DFT results

Formula	Case	Theory	Remark	Result
amorphous gallium zinc oxide (Ga:Zn = 1:1 in atomic ratio) with interstitial hydrogen	162-atom sample no. 4	HSE06 + transition-state theory with r2SCAN prefactors	a learned potential made the glass; the activation energy is too high, to judge by measurements	log₁₀ Dq (cm² s⁻¹), q = +1, at 100 °C -17.6; log₁₀ Dq (cm² s⁻¹), q = +1, at 200 °C -14.2; log₁₀ Dq (cm² s⁻¹), q = +1, at 300 °C -12.0; log₁₀ Dq (cm² s⁻¹), q = +1, at 400 °C -10.5
amorphous indium zinc oxide (In:Zn = 1:5 in atomic ratio) with interstitial hydrogen	mean over samples	HSE06 (relaxed in HSE06) + transition-state theory with r2SCAN prefactors	a learned potential made the glass; the activation energy is too high, to judge by measurements	log10 D (cm²/s) at 100 °C, EF at the CBM, with trapping in charge state -1 -16.7; log10 D (cm²/s) at 200 °C, EF at the CBM, with trapping in charge state -1 -13.5; log10 D (cm²/s) at 300 °C, EF at the CBM, with trapping in charge state -1 -11.4; log10 D (cm²/s) at 400 °C, EF at the CBM, with trapping in charge state -1 -9.9
H interstitial in amorphous In-Ga-Zn-O (In:Ga:Zn = 1:3:6)	154-atom sample no. 7	HSE06 + transition-state theory with r2SCAN prefactors	a learned potential made the glass; the activation energy is too high, to judge by measurements	log10 D (cm²/s) at 100 °C, EF at the CBM, with trapping in charge state -1 -16.7; log10 D (cm²/s) at 200 °C, EF at the CBM, with trapping in charge state -1 -13.4; log10 D (cm²/s) at 300 °C, EF at the CBM, with trapping in charge state -1 -11.3; log10 D (cm²/s) at 400 °C, EF at the CBM, with trapping in charge state -1 -9.8
H interstitial in amorphous In-Ga-Zn-O (In:Ga:Zn = 2:1:2)	161-atom sample no. 5	HSE06 (relaxed in HSE06) + transition-state theory with r2SCAN prefactors	a learned potential made the glass; the activation energy is too high, to judge by measurements	log₁₀ Dq (cm² s⁻¹), q = +1, at 100 °C -19.9; log₁₀ Dq (cm² s⁻¹), q = +1, at 200 °C -16.0; log₁₀ Dq (cm² s⁻¹), q = +1, at 300 °C -13.5; log₁₀ Dq (cm² s⁻¹), q = +1, at 400 °C -11.6
amorphous gallium zinc oxide (Ga:Zn = 5:1 in atomic ratio) with interstitial hydrogen	174-atom sample no. 2	HSE06 (relaxed in HSE06) + transition-state theory with r2SCAN prefactors	a learned potential made the glass; the activation energy is too high, to judge by measurements	log₁₀ Dq (cm² s⁻¹), q = +1, at 100 °C -14.2; log₁₀ Dq (cm² s⁻¹), q = +1, at 200 °C -11.7; log₁₀ Dq (cm² s⁻¹), q = +1, at 300 °C -10.1; log₁₀ Dq (cm² s⁻¹), q = +1, at 400 °C -9.0
V_O in amorphous In-Ga-Zn-O (In:Ga:Zn = 3:1:1 at. ratio)	mean over samples	DD-PBE0 + transition-state theory with r2SCAN prefactors	a learned potential made the glass; not checked against measurements	log₁₀ Dq (cm² s⁻¹), q = +2, at 100 °C -19.5; log₁₀ Dq (cm² s⁻¹), q = +2, at 200 °C -15.6; log₁₀ Dq (cm² s⁻¹), q = +2, at 300 °C -13.1; log₁₀ Dq (cm² s⁻¹), q = +2, at 400 °C -11.4
oxygen vacancy (V_O) in amorphous indium gallium oxide with In:Ga = 3:1	mean over samples	r2SCAN + transition-state theory	a learned potential made the glass; not checked against measurements	log10 D (cm²/s) at 100 °C, EF at the CBM, with trapping in charge state 0 -20.1; log10 D (cm²/s) at 200 °C, EF at the CBM, with trapping in charge state 0 -16.1; log10 D (cm²/s) at 300 °C, EF at the CBM, with trapping in charge state 0 -13.5; log10 D (cm²/s) at 400 °C, EF at the CBM, with trapping in charge state 0 -11.7
an O vacancy in amorphous In-Ga oxide (In:Ga = 1:1)	180-atom sample no. 7	HSE06 + transition-state theory with r2SCAN prefactors	a learned potential made the glass; not checked against measurements; corrected for the glass's own relaxation	log₁₀ Dq (cm² s⁻¹), q = +2, at 100 °C -19.6; log₁₀ Dq (cm² s⁻¹), q = +2, at 200 °C -16.1; log₁₀ Dq (cm² s⁻¹), q = +2, at 300 °C -13.8; log₁₀ Dq (cm² s⁻¹), q = +2, at 400 °C -12.2